First-principles data

bare Ru(0001) versus methylated amorphous SiO2 (a model of SiOCH), with 2.8 Si-CH3 and 1.4 OH per nm², initial uptake of (2,4-dimethylpentadienyl)(ethylcyclopentadienyl)ruthenium after the inhibitor butanal (100 Pa; a full layer wherever it stays), precursor at 10 Pa | transition-state theory on optB88-vdW//r²SCAN+rVV10 (no better than guessing on published processes) (remark: r2SCAN+rVV10 missed its lab check on sticking probabilities; first steps on ideal surfaces, not a film's selectivity; one patch of a glass that a learned potential made; the slab may have a lower form; this approach missed its lab check on selectivity; uptake on Ru(0001) may be too high; uptake on SiOCH may be too low) | log10 of the Ru(0001)/SiOCH uptake rate ratio at 250 °C -1.5 | log10 of the Ru(0001)/SiOCH uptake rate ratio at 350 °C -1.6